Calculated properties

* Cs2S (space group P-3m1): HSE06+D3 computed least direct gap 3.27 eV, density 3.89 g/cm³, energy above competing phases 130 meV/atom [experiment: Cs2S (Pnma): density 4.19 g/cm³ (direct density measurement)]
* Ba3Te2O9 (space group P6_3/mmc): HSE computed least direct gap 4.49 eV
* Rb8In27Sb19 (space group P-4): r2SCAN+rVV10 lattice thermal conductivity in its best direction at 300 K by the Boltzmann equation in r2SCAN 0.70 W/(m K)
* TiTaReOs (space group F-43m): HSE computed band gap 0.0 eV
* CaDyTe2 (space group P4/mmm): r²SCAN mean ε2 of the transitions between bands from 800 to 2500 nm 1.0, mean absorption of a small sphere in water from 700 to 1350 nm 28.4 μm² per μm³, mean absorption of a small sphere in water from 400 to 700 nm 5.7 μm² per μm³
* KBa3Hf2Nb2O12 (space group R-3m): r2SCAN+rVV10 volume 14 Å³ per atom
* BeAl2SiAs4 (space group I-4): r²SCAN volume 21 Å³ per atom
* GeSiB2As4O13 (space group P2_1): HSE computed band gap 5.8 eV
* La6Y5ScO18 (space group P2_1/c): r²SCAN (remark: without LO-TO splitting) highest zone-center phonon frequency 620 cm⁻¹
* alpha-CsSb: r²SCAN net magnetic moment 0.0 μB per atom
* Mg3NiO4 (space group Pm-3m): Boltzmann equation in r2SCAN+U share of the lattice thermal conductivity that is tunnelling between modes at 300 K by the Boltzmann equation in r2SCAN+U 1.64 %, mean width of the phonons, as a share of their frequency, at 300 K by the Boltzmann equation in r2SCAN+U 0.88 %
* NaCuAl2Te4 (space group C2/m): r²SCAN volume 31 Å³ per atom